With optB88-vdW//rev-vdW-DF2, we obtain for the dissociation of adsorbed CH3CH2I into adsorbed C2H5 and I on Ru(0001) at an EtCp precoverage of 1.9 nm⁻² (supercell area of 1.59 nm²) (remark: the same calculation in rev-vdW-DF2 missed its lab check on clean surfaces' barriers; further bonds break past the saddle) an activation barrier from the adsorbed reactant of 0.15 eV and a reverse activation barrier from the separately adsorbed products of 1.45 eV.
With PBEsol on rescaled r2SCAN geometries, we obtain for a free-standing [0001] NW (diameter 0.82 nm) of Pd2Al3 in P-3m1 (longitudinal transport at 300 K, one 17-atom Al10Pd7 unit per period) (remark: not checked against measurements) a ballistic conductance of 4.35 G₀, a ballistic conductance per cross-sectional area of 0.647 ×10¹⁵ S/m², a ratio to the bulk's ballistic conductance per area of 1.40 and a ratio to the bulk's conductivity (at the same constant relaxation time) of 0.963.
With HSE06, we obtain for Zr on C's site in C in Fd-3m (charge -1, spin 1/2, about D2d symmetry, nucleus: C with 4 C at 1.53 to 1.55 Å, 4.38 Å from the atom with the most spin, mean of 8 alike) a principal ¹³C hyperfine value (smallest in size) of 7.54 MHz, a principal ¹³C hyperfine value (middle in size) of 7.69 MHz, a principal ¹³C hyperfine value (largest in size) of 8.36 MHz and a core-polarization part of the isotropic ¹³C hyperfine coupling of 0.14 MHz.
With r2SCAN molecular dynamics, we obtain for the recoil ejection of W from the surface of pristine W(110) after an uptake of 7.1 H atoms nm⁻² (kick along the outward normal to W, 10 W-W and 3 W-H bonds to the surface, 1.07 Å below the highest atom, 0.85 nm² cell at 0 K, one trajectory at 11.34 eV recoil) a kinetic energy of the W along the normal (at 16.19 fs) of 9.88 eV, a kinetic energy of the W along the normal (at 31.59 fs) of 8.29 eV, a kinetic energy of the W along the normal (at 49.19 fs) of 6.55 eV, a kinetic energy of the W along the normal (at 71.19 fs) of 4.51 eV, a kinetic energy of the W along the normal (at 95.39 fs) of 2.98 eV and a kinetic energy of the W along the normal (at 127.33 fs) of 1.88 eV.
With RPBE ΔSCF on r2SCAN+rVV10 geometries, we obtain for a surface Ta atom (bonded to H and 10 Ta; level with the adsorbate-free surface's top heavy atom; one of 5 alike) beside reacted Si2H6 (split into H2Si2 (on Ta) and 4 × H (on Ta)) on clean Ta(110) (coverage = 0.81/nm2) (remark: its lab check passed, but had no case like this; other products may be lower) a core-level Ta 4f7/2 binding energy (from the Fermi level, calibrated to one measured line) of 21.87 eV and a core-level Ta 4f7/2 binding-energy shift (relative to the substrate's own line) of 0.31 eV.
Calculations on the band of the symmetric Si-C stretch of CH3 bonded to Si (the higher in wavenumber of 2 such; one mode per cell) at the reacting site after the step N-H* + SiMe3(NMe2) → N-SiMe3* + HNMe2 on NH2/H-terminated AlN(10-10) (one NH2 on each surface Al, one H on each surface N) (0.9 nm² surface cell) with rev-vdW-DF2 (remark: the product may have lower forms; less sure, as it couples to atoms that were held) yield a harmonic wavenumber of 625 cm-1.
With rev-vdW-DF2, we obtain for the band of the bend of OH bonded to two Hf (mixed with the Hf-O stretch of OH bonded to two Hf; the 4th highest in wavenumber of 4 such; one mode per cell) at the reacting site after the step O-H* + O-Hf(OH)3* → (O)2Hf(OH)2* + H2O (earlier: HfCl4 binds at O-H and loses Cl as HCl, then H2O replaces the grafted group's Cl with OH, releasing HCl (three times)) on hydroxylated m-HfO2(-111) with 2.3 terminal and 2.3 bridging OH groups per nm² (1.3 nm² surface cell) (remark: such values missed their lab check in r2SCAN+rVV10; the product may have lower forms; less sure, as it couples to atoms that were held) a harmonic wavenumber of 602 cm-1.
Calculations on the transition state of the gas-phase oxidative addition Ru(CH3)Cp(CO) + CH4 → RuH(CH3)2Cp(CO) (singlet path, step 2 of 2) with ωB97X-D3(BJ) yield a magnitude of the imaginary frequency of 693 cm-1 and a total Hirshfeld charge on the first reactant's atoms of 0.08 e.
Calculations on an isolated Sb adatom at the A step of stepped Co(0001) (square microfacet) with RPBE (remark: not checked against measurements) yield an adsorption energy at the step's foot, from the free atom (negative if bound) of -3.969 eV.
With ωB97X-D3(BJ), we obtain for the transition state of the gas-phase protolysis Ti(N(CH3)2)2Cl2 + HCOOH → Ti(N(CH3)2)2(HCOO)Cl + HCl (singlet PES) a Ti-Cl distance (breaking bond) of 3.03 Å, a Ti-Cl Mayer bond order (breaking bond) of 0.27, a H-O distance (breaking bond) of 1.44 Å, a H-O Mayer bond order (breaking bond) of 0.23, a Ti-O distance (forming bond) of 1.94 Å and a Ti-O Mayer bond order (forming bond) of 0.53.
With r2SCAN+rVV10, we obtain for a shorted metal/ferroelectric/metal capacitor with a tetragonal BaTiO3 (001) film (space group P4mm) between a SrO-ended SrRuO3(001) bottom contact and an Au(001) top contact (17 cation planes with TiO2 terminal layers, cubic perovskite SrRuO3 plus fcc Au taking the film's in-plane lattice constant, abrupt single-domain, P down, numbering from the interface with negative polarization bound charge) (remark: not checked against measurements) a mean cation Bader charge in cation plane 1 of 2.24 e, a mean cation Bader charge in cation plane 2 of 1.57 e, a mean cation Bader charge in cation plane 3 of 2.30 e, a mean cation Bader charge in cation plane 4 of 1.56 e, a mean cation Bader charge in cation plane 5 of 2.30 e and a mean cation Bader charge in cation plane 6 of 1.56 e.
With r2SCAN + transition-state theory, we obtain for interstitial H in amorphous In-Ga-Zn oxide (In:Ga:Zn = 2:1:2) (161-atom sample no. 1) (remark: a learned potential made the glass; the activation energy is too high, to judge by measurements) a log10 of the diffusivity's Arrhenius prefactor in cm²/s (charge +1, 100 to 400 °C) of -0.4.